We ran B3LYP-D4/C-PCM on the third transition state in the aqueous cleavage of the Hf-O bond of HfF3-OSi(OH)3 (a cluster model of a silicate of Hf) by HF2⁻ (3 further explicit waters, etchant at 1 mol/L, a path on which the metal first binds the new group; at this point: H transfer) and found that its Hf-O distance (bond to the leaving group) is 2.244 Å and its magnitude of the imaginary frequency is 416 cm-1.
When the third transition state in the aqueous cleavage of the Hf-O bond of Hf(OH)F₂-OHf(OH)₃ (a cluster model of HfO₂) by HF with H₃O⁺ (3 further explicit waters, etchant at 1 mol/L, its parts already together, a path on which the metal first binds the new group; at this point: Hf-O breaks) is calculated with B3LYP-D4/C-PCM, the Hf-O distance (bond to the leaving group) is 2.899 Å and the magnitude of the imaginary frequency is 107 cm-1.